r²SCAN gives neutral oxygen in an interstitial position ($\mathrm{O_{i}}$) in orthorhombic N2 Nb1 V1 (Pmm2) (32-atom host supercell, chemical potentials taken from the elemental phases) (remark: doubtful: it includes the strain energy of another functional's geometry) an E$_{f}$ of 2.77 eV. PBE+D3(BJ) gives an ultrathin sheet of monoclinic ordered MoSe$_{0.5}$Te$_{1.5}$ (Pm) (2-layer-thick film) an average distance from each atom to its closest neighbor of 2.658 Å, a geometric thickness (center to center of the outermost atoms) of 23.53 Å and a mean interlayer distance of 13.12 Å.